Simulation summary

| formula | system | functional | remark | spin moment inside the atomic spheres of the copper at 138.57 fs [μ_B] | spin moment inside the atomic spheres of the copper at 174.57 fs [μ_B] | spin moment inside the atomic spheres of the copper at 219.57 fs [μ_B] |
|---|---|---|---|---|---|---|
| uncovered Cu2O(111) substrate | recoil ejection of Cu from the surface, single trajectory, Cu bonded to 1 surface O atom and 1.23 Å lower than the highest atom, given 4.418 eV of kinetic energy along the outward normal, 1.24 nm² supercell, T = 0 K | r2SCAN molecular dynamics | may be off, as the trajectory didn't conserve energy well | 0.22 | 0.27 | 0.33 |